First-principles data

LuCr4Al8 (I4/mmm, no. 139), neutral antisite Lu on the Al sublattice (Lu_Al) (12-fold site), 26-atom cell | DFT-PBEsol (remark: doubtful) | density of states within about 0.4 eV of the Fermi level: 0.776 states/eV per atom | net spin moment of the cell: 0.041 μB | largest spin moment on one atom: 0.783 μB | spin polarisation near the Fermi level: -0.07 %
(10-10) ScAl5N6 surface (P31m, no. 157), 9.6 Å film | HISS | theoretical smallest direct gap: 4.999 eV
(11-20) Mg4Ir2GeSi surface (P-6m2, no. 187), 10.5 Å film | DFT (LDA) (remark: doubtful: it includes the strain energy of another functional's geometry) | surface energy: 1.6 J/m2
(100) Sr2PtI surface (P2_1/m, no. 11), 12.3 Å film | DFT-PBEsol | work function: 2.3 eV
CsOsF6 (R-3m, no. 166) | DFT-r2SCAN (remark: doubtful: two programs disagree under PBEsol) | refractive index at 193 nm: 1.415
(110) Ta8Nb surface (I4/mmm, no. 139), 20.9 Å film | r²SCAN+SOC | work function: 4.8 eV
Hf2Ni2Si3 (P2_1/m, no. 11), neutral vacancy on the Si sublattice (V_Si) (6-fold site), 28-atom cell, from the pure elements | MACE-MPA-0 (machine-learned potential) | formation energy: 3.1 eV
(100) TlAsSe3 surface (P2_1, no. 4), 19.1 Å film | DFT-HSE06 | ionization potential: 5.0 eV
(001) Mn2Ni4Zn3 surface (C2/m, no. 12), 7.4 Å film | HISS | magnetic moment: 1.1 μB/atom
(110) CoNi4 surface (I4/m, no. 87), 7.8 Å film | DFT-PBEsol | work function: 4.6 eV
rhombohedral BaBiO3, substitutional Se on the O site (Se_O), 1 in 18 | SevenNet-l3i5 (machine-learned potential) | substitution energy: 2.7 eV
PdNi3GeSi3 (R3, no. 146), substitutional Au on the Pd site (Au_Pd), 1 in 4 | DFT-HSE06 (remark: doubtful: it includes the strain energy of another functional's geometry) | substitution energy: 2.4 eV